Simulation summary

A-La2O3, scandium replacing lanthanum (ScLa), charge +1, spin 1/2, about Cs symmetry, nucleus: La with 7 O at 2.30 to 2.74 Å, 2.74 Å from the atom with the most spin | r²SCAN on HSE06 geometries (remark: the isotropic part lacks core polarization) | isotropic ¹³⁹La hyperfine coupling a -11.0 MHz | axial ¹³⁹La hyperfine coupling b (A∥ = a + 2b) 20.2 MHz